Ba2MgB2O6 (space group R-3m, rhombohedral), Ba_Mg
functional: r2SCAN with HSE06 band edges
remark: further charges may be stable
zero phonon line (hole capture at charge -1): 5.61 eV
relaxation energy (hole capture at charge -1): 1.05 eV
mean phonon energy (hole capture at charge -1): 58 meV
classical barrier to nonradiative capture (hole capture at charge -1): 4.92 eV
emission peak if radiative (hole capture at charge -1): 4.55 eV
emission width at 300 K (hole capture at charge -1): 0.65 eV

α-trilithium borate, N_O, site 4e at 0.14 0.17 0.72
functional: r2SCAN with HSE06 band edges
zero phonon line (electron capture at charge 0): 3.98 eV
relaxation energy (electron capture at charge 0): 1.27 eV
mean phonon energy (electron capture at charge 0): 96 meV
lower bound on the Huang Rhys factor (electron capture at charge 0): 13.2
classical barrier to nonradiative capture (electron capture at charge 0): 1.44 eV
emission peak if radiative (electron capture at charge 0): 2.71 eV

dolomite-type CaSnB2O6, Li_Ca
functional: r2SCAN with HSE06 band edges
remark: further charges may be stable
zero phonon line (electron capture at charge 0): 4.34 eV
relaxation energy (electron capture at charge 0): 1.37 eV
mean phonon energy (electron capture at charge 0): 83 meV
lower bound on the Huang Rhys factor (electron capture at charge 0): 16.6
classical barrier to nonradiative capture (electron capture at charge 0): 1.61 eV
emission peak if radiative (electron capture at charge 0): 2.97 eV

neodymium gallium borate (space group R32, rhombohedral), V_Ga
functional: r2SCAN with HSE06 band edges
zero phonon line (electron capture at charge -2): 4.07 eV
relaxation energy (electron capture at charge -2): 1.50 eV
mean phonon energy (electron capture at charge -2): 93 meV
lower bound on the Huang Rhys factor (electron capture at charge -2): 16.1
classical barrier to nonradiative capture (electron capture at charge -2): 1.11 eV
emission peak if radiative (electron capture at charge -2): 2.58 eV